Within LAK, TaReSi [Ima2] (r2SCAN structure, axes c < a < b) is found to have a (ρ₀λ)_a, constant mean free path of 50.5 ×10⁻¹⁶ Ω m², a resistivity–mean free path product for transport along b, constant-λ approximation of 42.1 ×10⁻¹⁶ Ω m², a (ρ₀λ)_c, constant mean free path of 67.1 ×10⁻¹⁶ Ω m² and a ρ_0λ from the directionally averaged conductivity in the constant-mean-free-path approximation of 51.3 ×10⁻¹⁶ Ω m².
the aqueous cleavage of the Ti-N bond of TiF3-NH2 (a cluster model of the oxidised surface of a nitride of Ti) by HF with H3O⁺ (3 further explicit waters, etchant at 1 mol/L, its parts already together, a path on which the metal first binds the new group) was studied in LC-ωPBE-D3(BJ)/SMD//B3LYP-D4 (remark: this method missed its lab check; the change with temperature is unreliable; the metal has fewer neighbors than in many solids, so may react far more easily than its film; the metal may hold too few waters; ωB97M-V's barriers on metals are below measured ones), where its log10 of the Eyring rate constant per bond (s⁻¹) at 80 °C and 1 M preassociated etchant equals 3.5.
Within DD-r²SCAN, an oxygen self-interstitial (Oᵢ) in m-HfO₂ (total spin moment of 1 μB in the +1 charge state and 0 μB in the 0 charge state) (remark: one vibration describes it poorly; from an extrapolated curve; such barriers missed their lab check, and real ones can be far lower) is found to have an electron capture barrier from Marcus theory (initial charge state +1) of 2.02 eV.
Within RPBE//rev-vdW-DF2, SiF₂ surface species on a Mo₅Si₃(110) slab with silicon termination (remark: the same calculation in rev-vdW-DF2 missed its lab check) is found to have an adsorption energy ΔE_ads (exothermic negative) of -1.75 eV and a formation energy relative to HF(g), SiH₄(g) and H₂(g) of -2.64 eV.
Within transition-state theory on optB88-vdW//r²SCAN+rVV10, the reaction [C4H12NSi]* + Ru(tmm)(CO)3 → [C4H12NSi]Ru(tmm)(CO)2* + CO (Ru(tmm)(CO)3 = tricarbonyl(trimethylenemethane)ruthenium) at a full inhibitor layer of bis(dimethylamino)dimethylsilane (bound by SiMe2(NMe2)2 + H* → SiC4H12N* + C2H7N; 1.4 per nm²) on Cu₂O(100) with a bridging OH density of 5.6 nm⁻², as a model of the native oxide on Cu (cell footprint 1.43 nm², gas pressure set to 10 Pa) (remark: not checked against measurements; an unconfirmed saddle; with estimated vibrations) is found to have a log10 of the net turnover frequency in s⁻¹ at 150 °C, neglecting competing reactions of -18.0, a log10 of the net turnover frequency in s⁻¹ at 250 °C, neglecting competing reactions of -14.8 and a log10 of the net turnover frequency in s⁻¹ at 350 °C, neglecting competing reactions of -12.6.
Au2 La1 Si2 [I4/mmm] (crystal structure from r2SCAN) was studied in PBEsol + Boltzmann transport with a constant mean free path (remark: the same calculation in r2SCAN missed its lab check), where its ordinary low-field Hall coefficient R_H for B ∥ a at 295 K (negative for electrons) equals 3.91 ×10⁻¹⁰ m³/C, its low-field ordinary R_H (295 K, H ∥ c) equals 2.06 ×10⁻¹⁰ m³/C and its directionally averaged low-field Hall coefficient R_0 at T = 295 K equals 3.29 ×10⁻¹⁰ m³/C.
Within r²SCAN-D4//PBE0-D3(BJ), the gas-phase reaction [AlMe2(OMe)]2 → 2 AlMe2(OMe) (remark: not checked against measurements) is found to have a reaction enthalpy for dissociation at 298 K of 244.8 kJ/mol.
The removal of one surface atom as Ru(g) on Br-adsorbed Ru(0001) (θ = 1.3 Br/nm², initially adsorbate-free surface) (surface unit cell of 0.76 nm²) was studied in RPBE//r²SCAN+rVV10 (remark: not checked against measurements; an upper bound), where its ΔE_rem (minimum over sites found, any ligands supplied by the surface) equals 7.37 eV.
the aqueous conversion of [Hg(SO4)(H2O)5] (octahedral, singlet, ligand bound by 1 sulfuryl O) to [Hg(SO4)(H2O)3] (seesaw, singlet, ligand bound by 1 sulfuryl O) (balanced by liquid water; ligand, in any protonation state: sulfate) was studied in r²SCAN-D4/SMD//B3LYP-D4 with no outer waters (remark: not checked against measurements), where its Gibbs energy change under standard-state conditions at 25 °C equals 13.0 kJ/mol.
Within HSE06, a regular Si atom (as a self-trapping site) near the interface of monoclinic HfO2(001) on amorphous SiO2 (0.6 Å into the amorphous SiO2 from interface 1, at a site bonded to 4 O, Fermi level at the VBM of monoclinic HfO2) (remark: one site in one model; the carrier is trapped on other atoms nearby; not checked against measurements) is found to have an E_form in charge state q = +2, referenced to the as-built neutral configuration of -2.28 eV, an E_form in charge state q = +1, referenced to the as-built neutral configuration of -0.96 eV and an E_form in charge state q = -1, referenced to the as-built neutral configuration of 5.68 eV.
N₂ adsorbed on silicon (100)-(2×1) with one NH₂ and one H on every dimer, the NH₂ groups lined up on the same side of the row (molecular adsorption, coverage 0.85 nm⁻²) was studied in r²SCAN+rVV10 (remark: not checked against measurements), where its adsorbate binding energy E_b (more negative = stronger binding) equals -0.10 eV.
Within RPBE//r²SCAN+rVV10, the reaction H(g) → H(surface) on H-adsorbed Ir(100) (θ = 3.4 H/nm², initially adsorbate-free surface) (surface unit cell of 1.18 nm²) (remark: r2SCAN+rVV10 missed its lab check) is found to have a cumulative average reaction energy up to this coverage, starting from zero of -2.81 eV.
Within r²SCAN+rVV10, the etch step F(g) → F (on the site's own Ge), with none of the surface's bonds parted (the first reaction of F• near the Ge-Ge back bond of (*Ge)2GeF2; once the site has reacted with 1 F2) on Si₀.₅Ge₀.₅(100) (2×1) reconstruction with one F on each atom of the dimers (surface unit cell of 1.22 nm²) (remark: its electronic state is in doubt; one random arrangement of the alloy; the etchant has already bound at the start; the saddle may be that of another motion) is found to have a r(Ge-F) at the TS, bond formed of 2.04 Å and an ω_imag at the TS, lower bound on its absolute value of 203 cm-1.
The band of the antisymmetric C-H stretch of CH3 bonded to N (the higher in wavenumber of 2 such; 4 modes per cell) at the reacting site after the step Hf(NEtMe)4 → Hf(NEtMe)3* + NEtMe* on bare (0001)-oriented β-Si₃N₄ surface (1.5 nm² supercell) was studied in r²SCAN+rVV10 (remark: such values missed their lab check in r2SCAN+rVV10; the product may have lower forms), where its lowest harmonic frequency in the band equals 3056 cm-1, its highest harmonic normal-mode frequency within the band equals 3137 cm-1, its band position in the harmonic approximation with the electric vector perpendicular to the surface equals 3084 cm-1 and its ν̃_harm for in-plane polarised light equals 3078 cm-1.
Within LDA, the 12-formula-unit anatase TiO₂ cell containing 1 Zn_Ti and 1 oxygen vacancy (V_O) (single-domain Cm phase, lowest-energy configuration sampled, clamped at its stress-free lattice, 0 K, parent anatase axes ordered a ≤ b) (remark: the same calculation in r2SCAN+rVV10 missed its lab check) is found to have a ⟨ε_s⟩ of 34.2, a static dielectric constant along a of 38.2, a static κ along the b axis of 40.3 and a static permittivity ε_c of 24.0.
Within DD-RSH-CAM, P on Se's site in GeAsSe [Pnna] is found to have a P–Ge nearest-neighbour bond length for charge +1 of 2.31 Å, a phosphorus displacement from the lattice site in the +1 charge state of 0.79 Å, a P–Ge nearest-neighbour bond length for charge 0 of 2.30 Å, a phosphorus displacement from the lattice site in the 0 charge state of 0.21 Å, a P–Ge nearest-neighbour bond length for charge -1 of 2.26 Å and a phosphorus displacement from the lattice site in the -1 charge state of 0.16 Å.
the gas-phase ion-pair formation e⁻ + AlMe2(SiH3) → AlMe2⁺ + SiH3⁻ + e⁻ was studied in CCSD(T)//ωB97X-D3(BJ) (remark: not checked against measurements), where its thermochemical threshold at 0 K equals 7.83 eV.
gaseous HfF4(CO)⁺ (doublet, in loosely held pieces, cation of: carbonyltetrafluorohafnium) was studied in ωB97X-D3(BJ) (remark: DFT may falsely share the charge between the ion's pieces), where its zero-point energy correction equals 0.394 eV, its harmonic frequency of the softest vibrational mode equals 20 cm-1 and its highest ν_harm equals 2184 cm-1.
Within rev-vdW-DF2, W5 cluster on freestanding monolayer MoS₂ with one in 16 top S atoms missing (putative global minimum, unreacted with the surface) (remark: the same calculation in r2SCAN+rVV10 missed its lab check; rests on an intact structure that is metastable against reacting with the surface) is found to have a formation energy per atom relative to the bulk metal of 2.61 eV and a cluster binding energy per atom with respect to atoms in vacuum (> 0 if bound) of 6.12 eV.
The reaction [C2H5O]* + HfCl4 → Cl* + [C2H5O]HfCl3 at a full inhibitor layer of ethanol (bound by EtOH → C2H5O* + ½ H2; 5.9 per nm²), less one molecule per cell, on pristine Mo(110) (cell footprint 1.54 nm², gas pressure set to 10 Pa) was studied in transition-state theory on optB88-vdW//r²SCAN+rVV10 (remark: not checked against measurements; from a constrained structure, not a true saddle; the reference layer relaxed to a lower form; the top may be a constrained point on the way into the layer; with estimated vibrations), where its log10 of the backward rate constant (s⁻¹) at 250 °C equals 1.8 and its log10 of the fraction of impinging molecules that react at 250 °C equals -8.2.
Nb₂AlC MAX phase (crystal structure from r2SCAN) was studied in HSE06 + Boltzmann transport with a constant mean free path (remark: the same calculation in r2SCAN missed its lab check; so anisotropic that a polycrystal's value can lie far from the mean), where its ordinary low-field Hall coefficient R_H for B ∥ a at 295 K (negative for electrons) equals -3.54 ×10⁻¹⁰ m³/C, its low-field ordinary R_H (295 K, H ∥ c) equals -1.20 ×10⁻¹⁰ m³/C and its directionally averaged low-field Hall coefficient R_0 at T = 295 K equals -2.76 ×10⁻¹⁰ m³/C.
An O atom (bonded to 1 In, 2 Ga and 1 Zn; 2.51 Å from the defect) at an O vacancy holding two H (charge 0; as two H on metals; the missing O was bonded to 2 In and 2 Ga; nearest metals Ga at 1.7 Å, Ga at 2.2 Å, In at 2.4 Å, In at 2.4 Å and Zn at 3.6 Å) in amorphous In-Ga-Zn oxide (In:Ga:Zn = 4:2:3) was studied in r2SCAN (remark: not checked against measurements; a learned potential made the glass; with the core hole its sign may differ), where its initial-state chemical shift of the O 1s binding energy from its mean in the defect-free film equals 0.41 eV and its change in the atom's initial-state O 1s binding energy on introducing the defect equals -0.02 eV.
Vacancy-mediated nickel diffusion in Si2 W1 [I4/mmm] (substitutional on the W site, paired with V_W) was studied in RPBE on r²SCAN geometries (remark: the same calculation in r2SCAN missed its lab check; may not be converged with the cell's size; an upper bound), where its diffusion activation energy at constant vacancy concentration equals 6.05 eV.
tetragonal (P42/nmc) HfO2 with Sn on 12.5% of the cation sites (stress-free, one quasi-random Hf28Sn4O64 cell) was studied in LDA (remark: not checked against measurements; the tetragonal cell is distorted, and is tetragonal only on average), where its ε_∞ (mean) equals 5.13.
the reaction CuI* → Cu* + I* on Al-terminated θ-CuAl2(001) precovered with 10.9 Al per nm² (1.46 nm² surface supercell) was studied in harmonic transition-state theory on r²SCAN+rVV10//rev-vdW-DF2 (remark: the same calculation in rev-vdW-DF2 missed its lab check on clean surfaces' barriers; an adsorbed state may be short-lived; it may split as it lands; the saddle has no imaginary mode on a rigid slab), where its 200 °C forward rate constant, log10(k/s⁻¹) equals 11.2, its 300 °C forward rate constant, log10(k/s⁻¹) equals 11.4 and its 400 °C forward rate constant, log10(k/s⁻¹) equals 11.6.
Within HSE06, a tungsten interstitial defect (Wᵢ) in alpha-Al₂O₃ [R3̄c] (atoms exchanged with reservoirs of the pure elements) (remark: a lower state may be missing; the guest may have taken a host atom's site; a hybrid suits this metal reservoir poorly; not checked against measurements) is found to have a formation energy (E_F = E_g/2) of 9.65 eV, a thermodynamically stable charge state at E_F = E_VBM + E_g/2 of 3 e, a defect formation energy of the +5 charge state for E_F at the valence band edge of -7.50 eV, a defect formation energy of the +4 charge state for E_F at the valence band edge of -5.60 eV and a defect formation energy of the +3 charge state for E_F at the valence band edge of -2.52 eV.
the gas-phase dissociation [Cu(iPr-amd)]2 → Cu(iPr-amd) + Cu(iPr-amd) (iPr-amd: N,N'-diisopropylacetamidinato) was studied in PBE0-D3(BJ)//ωB97X-D3(BJ) (remark: not checked against measurements), where its 0 K bond dissociation energy equals 4.29 eV.
Within r²SCAN + a Boltzmann size-effect model, D022-TiGa₃ (single-crystalline, (110) top surface, in-plane current with I ⟂ [11̄1], specularity parameter p = 0 at all surfaces) (remark: not checked against measurements; its bulk resistivity comes from a calculation that missed its lab check) is found to have a ρ(295 K) of a square wire, w = h = 5 nm of 37.1 μΩ·cm, a ρ(295 K) of a square wire, w = h = 10 nm of 24.3 μΩ·cm and a ρ(295 K) of a square wire, w = h = 20 nm of 17.8 μΩ·cm.
Within CCSD(T)//ωB97X-D3(BJ), the gas-phase ion-pair process e⁻ + WO₂(OH)₂ → WO₂(OH)⁺ + OH⁻ + e⁻ (remark: not checked against measurements) is found to have a thermochemical threshold at 0 K of 12.37 eV.
Within r2SCAN, an In atom (with a share of the trapped electrons; neighbours O at 2.12, 2.27 and 2.35 Å; nearest metal Zn at 3.06 Å; 4.08 Å from the defect) at interstitial H (charge -1; as a hydroxyl; nearest metals Ga at 2.4 Å, Zn at 2.8 Å, In at 2.9 Å, Ga at 3.0 Å and Ga at 3.2 Å) in InGaZnO₄ (amorphous, low density, 5.24 g/cm³) (remark: not checked against measurements; a learned potential made the glass; it may ionize in a larger cell; metals trap two of the electrons, and in HSE06 such forms are almost never as stable as charge +1; includes a lasting rearrangement of the glass; without the cell's charged background, about 0.2 eV higher per unit of positive charge; with the core hole its sign may differ) is found to have an initial-state chemical shift of the In 1s binding energy from its mean in the defect-free film of -0.22 eV and a change in the atom's initial-state In 1s binding energy on introducing the defect of -0.31 eV.
C11b MoSi₂ with Mo substituted on Si sites at the (112)[11̄0] symmetric tilt grain boundary (minimum-energy site, area per antisite 0.82 nm²) was studied in r2SCAN, where its Mo antisite to nearest Si separation equals 2.40 Å, its shortest Mo-Mo bond length at the antisite atom equals 2.60 Å, its Mo antisite Bader charge equals 0.37 e, its Hirshfeld magnetic moment of the Mo antisite equals 0.00 μB and its Voronoi volume of the Mo antisite equals 16.0 Å³.
the reaction Rh(C2H4)2* → Rh(C2H4)* + C2H4* on Si-terminated MnP-type RhSi(011) (axes b < a < c) was studied in harmonic transition-state theory on RPBE//rev-vdW-DF2, where its 200 °C forward rate constant, log10(k/s⁻¹) equals 6.3, its 300 °C forward rate constant, log10(k/s⁻¹) equals 7.6, its 400 °C forward rate constant, log10(k/s⁻¹) equals 8.5 and its log10 of the reverse rate constant in s⁻¹ at 300 °C, per site at unit coverages equals 5.4.